DFT results

[DFT-HSE06] zinc-blende InP (space group F-43m, no. 216), carbon-tin pair (C_P–Sn_In) (remark: shallow levels aren't counted): lowest-energy charge state throughout the bandgap = 0 e
[r²SCAN+rVV10 with HSE06 band edges] monoclinic Ca2Sb2S5 (space group P2_1/c, no. 14), tin-on-antimony substitution, 4e site at (0.12, 0.74, 0.57), most favorable growth conditions for the defect: formation energy with the Fermi level at midgap = 0.34 eV
[r²SCAN+rVV10] monoclinic LiBa2GaS4 (space group P2_1/m, no. 11), (0 0 1) slab, Ba termination above S, from the bulk band edges: CBM depth below vacuum = 1.78 eV
[DD-RSH-CAM] monoclinic In(NO3)3 (space group Cc, no. 9), fluorine-on-oxygen substitution, at (0.04, 0.33, 0.81), Wyckoff 4a: E(+/0) - E_VBM = 3.80 eV, donor ionization energy (+/0) = 5.31 eV, acceptor ionization energy (0/-) = 5.10 eV, E_CBM - E(0/-) = 4.01 eV
[DFT-r2SCAN] orthorhombic EuAl2Ge (space group Pnma, no. 62), (0 0 1) slab, Al termination above EuGe: surface formation energy = 0.99 J m⁻²
[DFT-r2SCAN] trigonal NaTb(SO4)2·H2O (space group P3_121, no. 152), (10-10) slab, a half-occupied layer of H termination above a half-occupied layer of H, O (out of OH) and O, from the bulk band edges (remark: 4f levels left out): VBM depth below vacuum = 7.26 eV
[r²SCAN with HSE06 band edges] orthorhombic Sr2GeO4 (space group Fddd, no. 70), hydrogen interstitial defect (remark: further charges may be stable): E(+/-) - E_VBM = 3.98 eV, E_CBM - E(+/-) = 1.25 eV
[r²SCAN+rVV10] Sb2S3 (space group P21/m), (21-1) surface, ending in Sb2S3 over Sb2S3, from the bulk band edges: VBM depth below vacuum = 5.19 eV
[DFT-r2SCAN] C16 CuAl2, (1 1 0) slab, 2 Al termination above Al: workfunction = 4.48 eV
[DFT-r2SCAN] monoclinic BaSrCuO3 (space group C2/m, no. 12), (1 0 0) slab, BaSrO2 termination above Cu2O2, from the bulk band edges: CBM depth below vacuum = 1.21 eV
[DFT-r2SCAN] monoclinic SrY2RhO6 (space group P2_1/c, no. 14), (0 0 1) slab, YO termination above YO: workfunction = 3.80 eV
[DFT-HSE06] β-Ga2O3 (space group C2/m), C on O's site, site 4i at 0.5 0 0.76 (remark: further charges may be stable): acceptor ionization energy (0/-) = 3.72 eV, E_CBM - E(0/-) = 0.49 eV